Q: What does HSE06 give for Be2GeSiAs2P2 (P1, No. 1)?
A: The energy of mixing from Be2GeSiP4 and Be2GeSiAs4 in the I-4 structure is 4.047 meV/atom.